V<sub>2</sub>PtSi<sub>2</sub> (Immm), constrained to the V<sub>2</sub>NiSi<sub>2</sub> lattice / DFT-PBEsol / min. optical phonon freq. at Γ (imag. as negative) 106.9 1/cm
Sc<sub>2</sub>NiSb (Amm2), constrained to the Sc<sub>2</sub>NiAs lattice / PET-OMat-S (machine-learned potential) / min. optical phonon freq. at Γ (imag. as negative) 100.4 1/cm